First-principles data

Crystal & System & Theory & Remark & Tail tilt angle θ from the surface normal [deg] \\
\hline
clean wurtzite ZnO(10-10) slab & ordered monolayer of the phosphonic acid C11H23O3P (R-PO(OH)2 → RPO3H* + H*, R = undec-10-enyl, H* on a surface anion), 2.98 molecules/nm², 1 per cell & rev-vdW-DF2 & this kind of calculation missed its lab check; such tilts were far too large & 55 \\
clean Au(111) & ordered monolayer of the phosphonic acid C10H6F17O3P (R-PO(OH)2 → RPO3* + H2, R = 1H,1H,2H,2H-perfluorodecyl), 3.43 molecules/nm², 1 per cell & rev-vdW-DF2 & this kind of calculation missed its lab check; such tilts were far too large; without the herringbone reconstruction & 31 \\